DFT results

α-ZnK2Br4
functional: r2SCAN+rVV10
K 3p orbital occupancy per atom: 6.0
K 3p-band center vs. VBM (occupied states): -12.04 eV
Zn 3d orbital occupancy per atom: 10
Zn 3d-band center vs. VBM (occupied states): -5.38 eV
Br 4p orbital occupancy per atom: 5.7
Br 4p-band center vs. VBM (occupied states): -1.22 eV

ZnAgRu in P4/nmm
functional: DFT (r2SCAN)
abs. cross section per particle volume (small sphere in water, 400–700 nm): 11 μm²/μm³
abs. cross section per particle volume (small sphere in water, 700–1350 nm): 3.1 μm²/μm³

CuBaBS3 in C2/m
functional: DFT (r2SCAN)
non-SOC r2SCAN band gap: 1.31 eV

Cs2PaBr2Cl4 in C2/m
functional: r2SCAN+rVV10
formation energy: -2.3 eV/atom

Ba2Cu2Al in Immm
functional: DFT (r2SCAN)
imaginary part of the interband dielectric function at 0.5 eV: 47
imaginary part of the interband dielectric function at 0.75 eV: 31
imaginary part of the interband dielectric function at 1 eV: 30
imaginary part of the interband dielectric function at 1.25 eV: 21
imaginary part of the interband dielectric function at 1.5 eV: 19
imaginary part of the interband dielectric function at 2 eV: 12

OsPuB4 in Cmmm
functional: DFT (r2SCAN)
average atomic basin volume of plutonium from Bader analysis: 16.2 Å^3
average atomic basin volume of osmium from Bader analysis: 14.7 Å^3
average atomic basin volume of boron from Bader analysis: 7.7 Å^3

Sn4CuNi in P4/mmm
functional: DFT (r2SCAN)
bulk resistivity times mean free path along the axis where the product is largest: 12.6 ×10⁻¹⁶ Ω m²

C13H14BrNO in P-1
functional: r2SCAN+rVV10
electron effective mass along an axis tilted 10 degrees from [11−1]: 2.9 m_e
electron effective mass along an axis tilted 32 degrees from [1−11]: 10 m_e
electron effective mass along an axis tilted 28 degrees from [011]: 22 m_e

Cr3SbP4O16 in Pm
functional: r2SCAN+U
width of the fully spin-polarized energy window below the VBM: 0.10 eV
conduction band edge splitting ΔE_c between spin channels: 1.36 eV

Ag5LiBr6 in P3m1
functional: r2SCAN+rVV10
Ag 4d orbital occupancy per atom: 9.9
Ag 4d-band center vs. VBM (occupied states): -2.83 eV
Br 4p orbital occupancy per atom: 5.5
Br 4p-band center vs. VBM (occupied states): -2.82 eV

Sn2CuNiY in I-4m2
functional: DFT (r2SCAN)
real part ε_1 of the complex permittivity for 633 nm light: 2.9
imaginary part of the dielectric function at 633 nm: 13

PdCuGa in C2/m
functional: DFT (r2SCAN)
plasma frequency: 6.91 eV
√⟨v_F²⟩: 8.73 ×10⁵ m/s
interconnect figure of merit ρλ: 9.71 ×10⁻¹⁶ Ω m²
lowest plasma frequency ω_p: 5.60 eV
Drude plasma energy (maximum over directions): 7.77 eV
resistivity–mean free path product along the best axis: 8.42 ×10⁻¹⁶ Ω m²